Simulation summary

1. bond-breaking step Al(CH3CH(CH2)CH3)Cl2_ads → Al(CH3CH(CH2)CH3)Cl_ads + Cl_ads on the Al/Sc-terminated Al3Sc(111) slab: rev-vdW-DF2 dTS(Al-Cl), breaking bond 3.15 Å, transition-state imaginary-mode wavenumber with immobile slab atoms, sign dropped 40 cm^-1, net Bader charge on the adsorbate in the activated complex -1.04 e, zero-point energy correction to the forward activation energy -0.01 eV
2. bond-breaking step that turns adsorbed Al(CH3)3Cl into adsorbed Al(CH3)3 plus chlorine adatom on Al/Co-terminated CoAl(110): rev-vdW-DF2 (remark: the barrier may be too low, as DFT didn't follow the whole path) dTS(Al-Cl), breaking bond 2.83 Å, transition-state imaginary-mode wavenumber with immobile slab atoms, sign dropped 36 cm^-1, net Bader charge on the adsorbate in the activated complex -0.64 e, zero-point energy correction to the forward activation energy -0.02 eV
3. elementary step AlHCl2* → AlHCl* + Cl* on the Al-terminated (110) surface of γ-TiAl: rev-vdW-DF2 dTS(Al-Cl), breaking bond 3.02 Å, transition-state imaginary-mode wavenumber with immobile slab atoms, sign dropped 79 cm^-1, net Bader charge on the adsorbate in the activated complex -1.50 e, zero-point energy correction to the forward activation energy -0.02 eV
4. bond-breaking step that turns adsorbed Al(C2H5)Cl into adsorbed Al(C2H5) plus chlorine adatom on Al/Ir-terminated IrAl(110): rev-vdW-DF2 dTS(Al-Cl), breaking bond 2.68 Å, transition-state imaginary-mode wavenumber with immobile slab atoms, sign dropped 84 cm^-1, net Bader charge on the adsorbate in the activated complex 0.58 e, zero-point energy correction to the forward activation energy -0.01 eV
5. loss of one Cl atom from adsorbed Al(CH3)3Cl to the surface, forming Al(CH3)3* and Cl*, on Al-terminated RuAl(100): rev-vdW-DF2 dTS(Al-Cl), breaking bond 3.37 Å, transition-state imaginary-mode wavenumber with immobile slab atoms, sign dropped 26 cm^-1, net Bader charge on the adsorbate in the activated complex -1.13 e, zero-point energy correction to the forward activation energy 0.00 eV
6. the reaction Al(CH3CH(CH2)CH3)Cl* → Al(CH3CH(CH2)CH3)* + Cl* on Al-terminated θ-CuAl2(001): rev-vdW-DF2 dTS(Al-Cl), breaking bond 3.06 Å, transition-state imaginary-mode wavenumber with immobile slab atoms, sign dropped 81 cm^-1, zero-point energy correction to the forward activation energy -0.02 eV